Simulation summary

Q: What does the RPA on the spins' coupling (on r2SCAN+U's orbitals) give for monoclinic Cu<sub>2</sub>NiSiO<sub>5</sub> (No. 12)?
A: The lead of parallel spins by the RPA is -2 meV per magnetic atom.

Task: estimate the the RPA on the spins' coupling (on r2SCAN+U's orbitals) result for orthorhombic LuVO<sub>3</sub> (lutetium vanadium oxide) (No. 62) (remark: too small to rank the orders).
Answer: lead of parallel spins by the RPA 0.0 meV per magnetic atom

Q: What does the RPA on the spins' coupling (on r2SCAN+U's orbitals) give for rhombohedral Mn<sub>2</sub>FeSbO<sub>6</sub> (No. 146)?
A: The lead of parallel spins by the RPA is -88 meV per magnetic atom.

Q: What does the RPA on the spins' coupling (on r2SCAN+U's orbitals) give for orthorhombic barium monoferrite (No. 36)?
A: The lead of parallel spins by the RPA is -321 meV per magnetic atom.

Q: What does the RPA on the spins' coupling (on r2SCAN+U's orbitals) give for orthorhombic K<sub>3</sub>Fe<sub>2</sub>Se<sub>4</sub> (potassium iron selenide) (No. 62)?
A: The lead of parallel spins by the RPA is -110 meV per magnetic atom.

Q: What does the RPA on the spins' coupling (on r2SCAN+U's orbitals) give for tetragonal Tl<sub>2</sub>MnSnTe<sub>4</sub> (thallium manganese tin telluride) (No. 121)?
A: The lead of parallel spins by the RPA is -8 meV per magnetic atom.

Q: What does the RPA on the spins' coupling (on r2SCAN+U's orbitals) give for PbVO3 (P4mm)?
A: The lead of parallel spins by the RPA is -17 meV per magnetic atom and the coupling across one anion by the RPA is -4.3 meV.

Task: estimate the the RPA on the spins' coupling (on r2SCAN+U's orbitals) result for orthorhombic potassium nickel phosphate (No. 33) (remark: too small to rank the orders).
Answer: lead of parallel spins by the RPA -4 meV per magnetic atom

Task: estimate the the RPA on the spins' coupling (on r2SCAN+U's orbitals) result for orthorhombic MgCrVO<sub>4</sub> (magnesium chromium vanadium oxide) (No. 74).
Answer: lead of parallel spins by the RPA -28 meV per magnetic atom

Q: What does the RPA on the spins' coupling (on r2SCAN+U's orbitals) give for triclinic CuAuF<sub>5</sub> (copper gold fluoride) (No. 2)?
A: The lead of parallel spins by the RPA is -35 meV per magnetic atom and the coupling across one anion by the RPA is -17.4 meV.

Task: estimate the the RPA on the spins' coupling (on r2SCAN+U's orbitals) result for monoclinic Y<sub>2</sub>MnFeO<sub>6</sub> (yttrium manganese iron oxide) (No. 14).
Answer: lead of parallel spins by the RPA -95 meV per magnetic atom

Q: What does the RPA on the spins' coupling (on r2SCAN+U's orbitals) give for rhombohedral Mn<sub>3</sub>W(PO<sub>4</sub>)<sub>6</sub> (No. 146)?
A: The lead of parallel spins by the RPA is -9 meV per magnetic atom.

Task: estimate the the RPA on the spins' coupling (on r2SCAN+U's orbitals) result for NiTiTeO6 (R3).
Answer: lead of parallel spins by the RPA 0.0 meV per magnetic atom

Q: What does the RPA on the spins' coupling (on r2SCAN+U's orbitals) give for monoclinic ferrous oxide (No. 12)?
A: The lead of parallel spins by the RPA is -60 meV per magnetic atom.

Q: What does the RPA on the spins' coupling (on r2SCAN+U's orbitals) give for monoclinic CaCrO(PO<sub>4</sub>) (No. 15)?
A: The lead of parallel spins by the RPA is -36 meV per magnetic atom and the coupling across one anion by the RPA is -18.1 meV.

Task: estimate the the RPA on the spins' coupling (on r2SCAN+U's orbitals) result for CoFe2O4 (Imma).
Answer: lead of parallel spins by the RPA -204 meV per magnetic atom